Crystal, Method, Remark, log10 of the forward rate constant in s⁻¹ at 200 °C, log10 of the forward rate constant in s⁻¹ at 300 °C, log10 of the forward rate constant in s⁻¹ at 400 °C
reaction TiCp(NH)Cl* → Ti(HCl)CpN* on N/Ti-terminated TiN(100), harmonic transition-state theory on RPBE//rev-vdW-DF2, "probably too high; only an estimate, as no saddle converged", -42.5, -32.1, -24.7